DFT results

At the r2SCAN level, intermetallic BaLaNi$_{2}$ (Amm2) shows a La quadrupolar coupling magnitude of 56.3 MHz and a La NQR frequency ν$_{NQR}$ (highest line) of 11.8 MHz.
According to r2SCAN+U, CoF$_{3}$ (cobalt fluoride) (P4/mbm) has a slope of E$_{g}$ versus pressure of 10.2 meV/GPa, a theoretical volumetric deformation potential of the energy gap of -1.11 eV, a theoretical logarithmic volume derivative of the minimum direct bandgap of -0.94 eV, a volume scaling exponent of the magnetic moment of 0.14 and a bulk modulus of 109 GPa.
According to r2SCAN, intermetallic Ca$_{3}$Pd$_{6}$Ga$_{2}$ (Im-3m) has an ε$_{2}$ at 0.5 eV excluding the intraband (Drude) term of 54, an ε$_{2}$ at 0.75 eV excluding the intraband (Drude) term of 30, an ε$_{2}$ at 1 eV excluding the intraband (Drude) term of 29, an ε$_{2}$ at 1.25 eV excluding the intraband (Drude) term of 22, an ε$_{2}$ at 1.5 eV excluding the intraband (Drude) term of 16 and an ε$_{2}$ at 2 eV excluding the intraband (Drude) term of 15.
According to r2SCAN, intermetallic Hf$_{2}$Rh$_{3}$In (P-3m1) has a nearest-neighbour bond length d(Hf–Rh) of 2.72 angstrom and a nearest-neighbour bond length d(Rh–In) of 2.77 angstrom.